Calculated properties

Q: What does HSE06 hybrid DFT give for a palladium atom occupying a tantalum lattice site (PdTa) in ditantalum silicide (Ta2Si) in I4/mcm (sublattice concentration 1/16)?
A: The density of states within about 0.4 eV of the Fermi level is 0.411 states/eV per atom.

Task: estimate the TM result for a chlorine atom occupying a phosphorus lattice site (ClP) (next to 3 Ta and 3 W) in TaW2MoP4 in P-6m2 (sublattice concentration 1/16).
Answer: density of states within about 0.4 eV of the Fermi level 0.465 states/eV per atom

Q: What does OFR2 give for neutral hydrogen at an interstitial site (H_i) in SrLa2Ag2Al7 in C2/m (calculated in a cell of 36 atoms)?
A: The density of states within about 0.4 eV of the Fermi level is 0.410 states/eV per atom.

Q: What does DFT (PBEsol) give for RuPdAs in F-43m?
A: The density of states within about 0.4 eV of the Fermi level is 0.530 states/eV per atom, the shear modulus (Hill average) is 73.59 GPa, the Young's modulus (Hill average) is 196.8 GPa, the elastic constant C11 is 340.8 GPa, the elastic constant C12 is 131.3 GPa and the elastic constant C44 is 57.93 GPa.

Q: What does r2SCAN meta-GGA give for AlPtPd2 in C2/m?
A: The density of states within about 0.4 eV of the Fermi level is 0.695 states/eV per atom, the shear modulus (Hill average) is 66.62 GPa, the Young's modulus (Hill average) is 180.2 GPa, the Poisson's ratio (Hill average) is 0.352, the longitudinal speed of sound in a polycrystal is 4.855 km/s and the transverse speed of sound in a polycrystal is 2.318 km/s.

Task: estimate the optB88-vdW result for an indium atom occupying a platinum lattice site (InPt) in TiPtSe3Te in P3m1 (sublattice concentration 1/4).
Answer: density of states within about 0.4 eV of the Fermi level 0.545 states/eV per atom

Q: What does DFT (PBEsol) give for Ta3GaN in Cmcm?
A: The density of states within about 0.4 eV of the Fermi level is 0.414 states/eV per atom, the shear modulus (Hill average) is 106.4 GPa, the Young's modulus (Hill average) is 278.8 GPa, the Poisson's ratio (Hill average) is 0.310, the longitudinal speed of sound in a polycrystal is 5.114 km/s and the transverse speed of sound in a polycrystal is 2.683 km/s.

Task: estimate the r2SCAN+D3(BJ) result for TaSn3SSe7 in Pm.
Answer: density of states within about 0.4 eV of the Fermi level 0.182 states/eV per atom

Task: estimate the DFT (PBEsol) result for a neutral magnesium monovacancy (VMg) (8-fold site) in Mg3La4Zn in P4/mmm (calculated in a cell of 32 atoms).
Answer: density of states within about 0.4 eV of the Fermi level 1.072 states/eV per atom

Task: estimate the r2SCAN meta-GGA result for a lithium atom occupying a copper lattice site (LiCu) (site 1 of 2) in Y-124 (Ba2YCu4O8) in Cmmm (doped with 25% lithium).
Answer: density of states within about 0.4 eV of the Fermi level 0.516 states/eV per atom

Task: estimate the DFT (PBEsol) result for IrRh2Co5 in C2221.
Answer: density of states within about 0.4 eV of the Fermi level 1.500 states/eV per atom, spin polarisation near the Fermi level -15.04 %, largest spin moment on one atom 1.486 μB and energy of mixing from Rh3Co5 and Ir3Co5 in the I-4m2 structure -2.398 meV/atom

Q: What does v2-sregTM give for a silver atom occupying a rhodium lattice site (AgRh) (12-fold site) in Rh3Al in P4/mbm (sublattice concentration 1/24)?
A: The density of states within about 0.4 eV of the Fermi level is 0.820 states/eV per atom.